monoclinic Mn2FeCoAs8 (space group C2/m) by rVV10 (remark: doubtful: it includes the strain energy of another functional's geometry) -> mixing enthalpy with respect to P2/m MnFeAs4 and P2/m MnCoAs4 4.150 meV atom⁻¹